rhombohedral Bi₂Se₃ in R3̄m, two-dimensional (2D) nanosheet, 1 layer | PBE+D3 | ionisation energy 5.93 eV
rhombohedral GeTe(112̄0), 12.5 Å film | RPBE | ionisation energy 4.34 eV
CsNiCl3-type CsCdBr₃(101̄0), 20.5 Å film | TPSS | ionisation energy 5.92 eV
Na₅Cl₃I₂(1 0 0) in C2/m, 6.1 Å film | HSE06@PBE | ionisation energy 6.40 eV
GeSb₂Se₂Te₂(0001) in R3̄m, 13.0 Å film | GGA-PBEsol | ionisation energy 4.25 eV
InAlS3 in R-3, (10-10) surface, 7.3 Å film | PBE+D3 | ionisation energy 6.42 eV
Hf₂N₂O(1 0 1) in I4/mmm, 11.2 Å film | TPSS | ionisation energy 4.93 eV
SnPtS₂Se₂ in Pm, two-dimensional (2D) nanosheet, 1 layer | LDA (remark: doubtful) | ionisation energy 5.54 eV
GaAlN2 in P3m1, (11-20) surface, 4.7 Å film | HSE06@PBE | ionisation energy 6.32 eV
InGaAs2 in P3m1, (11-20) surface, 6.3 Å film | GGA-PBE | ionisation energy 5.21 eV
AgP₂BiSe₆ in R3̄, two-dimensional (2D) nanosheet, 1 layer | LDA (remark: doubtful) | ionisation energy 5.78 eV
In2GaAs2Sb in Imm2, (100) surface, 4.3 Å film | vdW-DF2 | ionisation energy 5.07 eV